First-principles data

## Nb2W5(10-11) surface (R-3m, No. 166), film 7.6 angstroms in thickness
HSE06 results
computed E_gap: 0.0 eV

## TiRuAgAl(100) surface (I-4m2, No. 119), film 5.6 angstroms in thickness
r2SCAN+rVV10 results
computed E_gap: 0.0 eV